Calculated properties

compound & symmetry & system & functional & remark & result & measured \\
\hline
Cd4GeS6(001) surface & Cc & - & DFT (r2SCAN) & - & surface energy γ 0.5 J m-2 & - \\
K2BeF4 & Pnma & - & a learned potential, on slabs that it relaxed and DFT didn't & - & Wulff-averaged surface energy from slabs optimized by a machine learning interatomic potential without DFT relaxation 0.40 J m-2; area fraction of the dominant facet family in the Wulff shape (MLIP-relaxed slabs, no DFT relaxation) 23 %; equilibrium crystal shape (ECS) flatness (slabs relaxed by ML potential, not DFT) 1.08; elongation of the Wulff polyhedron based on surface slabs relaxed by a machine-learned force field instead of DFT 1; sphericity of the equilibrium crystal shape from slabs relaxed with a machine-learning potential rather than DFT 0.95 & - \\
Cs2Co6Ni9In13Sb4 & R-3m & - & r2SCAN+rVV10 & - & compression modulus 57 GPa & - \\
Li3Zn2Be2Al3S10 & P2_1 & - & DFT (r2SCAN) & - & energy separation to the next conduction band at the CBM 0.43 eV; minimum splitting between the top two valence bands near the VBM 0.00 eV; lowest hole effective mass in any crystal direction 0.99 mₑ; hole effective mass in the heaviest direction 2.65 mₑ; absolute VBM offset between spin channels 0.00 eV; energy separation between the highest and second-highest valence bands at the VBM k-point 0.08 eV & - \\
Al2Si2O7(101) surface & Pnma & - & DFT (r2SCAN) & - & ionization energy 8.0 eV & - \\
PbGaF7 & Imma & - & r2SCAN+rVV10 & - & energy separation to the next conduction band at the CBM 1.20 eV; minimum splitting between the top two valence bands near the VBM 0.00 eV; lowest hole effective mass in any crystal direction 14.81 mₑ; hole effective mass in the heaviest direction 24.3 mₑ; absolute VBM offset between spin channels 0.00 eV; energy separation between the highest and second-highest valence bands at the VBM k-point 0.10 eV & - \\
K3Ba70(BO3)24P23 & P-3 & - & DFT (r2SCAN) & - & total magnetic moment per atom 0.0 μB/atom & - \\
IrO3 & Im-3 & - & DFT (r2SCAN) & - & ΔE_f -0.5 eV per atom & - \\
BiInTeO6(2-1-12) surface & P312 & - & r2SCAN+rVV10 & - & surface energy γ 1.0 J m-2 & - \\
ScAl2Te4 & R-3m & - & optB88-vdW & - & ΔE_f -0.7 eV per atom & - \\
AgPb4V3O12 & P6_3 & - & hybrid DFT (HSE06) & - & computed minimum direct band gap 4.07 eV; mass per unit volume 6.39 g/cm3; ΔE vs. competing phases 9 meV atom⁻¹ & - \\
MgGe3Se6 & R3 & - & r2SCAN+rVV10 & - & mass per unit volume 4.99 g/cm3; ΔE vs. competing phases 51 meV atom⁻¹; cohesion energy 3.50 eV per atom & - \\
In4Se5S & I-4m2 & interstitial Cu & r2SCAN+rVV10 & may include the filling of a band & binding energy for single-Cu insertion 0.01 eV & - \\
LiYCo12Ni8AlB6(111) surface & F-43m & - & RPBE & - & H adsorption energy (RPBE) -0.74 eV & - \\
galena (PbS) & Fm-3m & - & vdW-DF3-opt2 & - & mass per unit volume 7.52 g/cm3 & density = 7.5 g/cm³ (300 K) \\
GdAsO4 & I41/amd & - & hybrid DFT (HSE06) & - & computed band gap 6.1 eV & - \\
CaAl2ON2 & Cmc2_1 & - & hybrid DFT (HSE06) & - & total magnetic moment per atom 0.0 μB/atom & - \\
ordered Mg0.75Hg0.25Te & P-43m & - & HSEsol & - & average volume per atom 33 A^3/atom & - \\
NbMo2Ga2B4 & Immm & - & DFT (r2SCAN) & - & total magnetic moment per atom 0.0 μB/atom & - \\
Ag16Cd8PtGe7S32 & P1 & - & r2SCANh & - & total magnetic moment per atom 0.0 μB/atom & - \\
Li5Al3Se6I2 & I-43m & - & r2SCAN+rVV10 & - & computed band gap 3.4 eV & - \\
LiCuAl2Se2S2 & C2 & As on Se's site & the study of a defect (r2SCAN, against HSE06's band edges) & - & ΔH_f of the defect at E_F = E_VBM + E_g/2 in its most favorable growth limit 1.06 eV & - \\
CaAg3Nb11O30 & R3 & - & DFT (r2SCAN) & - & mass per unit volume 5.71 g/cm3; cohesion energy 6.36 eV per atom & - \\
MgZn5O6 & Cmc2_1 & - & hybrid DFT (HSE06) & - & computed band gap 2.8 eV & - \\